| crystal | symmetry | case | theory | remark | result |
|---|---|---|---|---|---|
| gas-phase dissociative ionization e⁻ + SiMeBr2 → SiMeBr + Br⁺ + 2 e⁻ | - | - | CCSD(T)//ωB97X-D3(BJ) | not checked against measurements | thermochemical threshold energy at 0 K 14.25 eV |
| Sc$_{4}$BCl$_{6}$ | #55 | geometry optimized at the r²SCAN level, axis convention c < a < b | HSE | - | ballistic conductance per area (across the (001) plane) 0.223 ×10¹⁵ S/m²; ballistic conductance per area (across the (100) plane) 0.0247 ×10¹⁵ S/m²; ballistic conductance per area (across the (010) plane) 0.0262 ×10¹⁵ S/m²; ballistic conductance per area (across the (110) plane) 0.0271 ×10¹⁵ S/m²; ballistic conductance per area (across the (101) plane) 0.215 ×10¹⁵ S/m²; ballistic conductance per area (across the (011) plane) 0.215 ×10¹⁵ S/m² |
| an extra Au atom in amorphous Ni50Zr50 | - | relaxed from the largest voids, mean over sites | r²SCAN | a learned potential made the glass | Bader charge of Au (at rest) -1.57 e; Bader volume of Au (at rest) 24.1 Å³; magnetic moment of Au (at rest) 0.0 μB; distance from Au to its nearest atom (at rest) 2.58 Å |
| bare Cu(111) | - | reaction Hf(NMe2)4 → C8H23HfN4* + H* (by C-H scission; Hf(NMe2)4 = tetrakis(dimethylamido)hafnium) at a full inhibitor layer of hexanethiol (bound by HexSH → C6H13S* + ½ H2; 6.1 per nm²), 1.48 nm² cell | optB88-vdW//r²SCAN+rVV10 | not checked against measurements; a surface atom is drawn up, over an unknown barrier; an inhibitor lifts off the surface, over an unknown barrier; from a constrained structure, not a true saddle; includes a rearrangement of the surface | transition-state energy (relative to the separated reactants) 3.02 eV; activation barrier (from the adsorbed state) 3.65 eV |